Computed values

When aluminum replacing zinc ($\mathrm{Al_{Zn}}$) in tetragonal ZnAs$_2$ (space group P4$_3$2$_1$2) (1 out of 16) is calculated with DFT-PBEsol, the energy of substitution is 0.29 eV.